DFT results

Task: estimate the r2SCAN result for Ni3Pb2S2 in I213.
Answer: E_f -0.4 eV atom⁻¹

Q: What does r2SCAN give for La3SiBi2 in C2/m?
A: The E_f is -1.1 eV atom⁻¹.